Calculated properties

Compound, Symmetry, Theory, Remark, Energy relative to the composition-weighted average of InGaAl4N6 and InGaSc4N6 in their Cm forms [meV atom⁻¹]
InGaSc2Al2N6, Cm, LAK, doubtful: it includes the strain energy of another functional's geometry, 55.98
InGaSc3AlN6, Cm, PET-OMat-S (machine-learned potential), doubtful: the cell and its end members may not have kept one structure, 55.72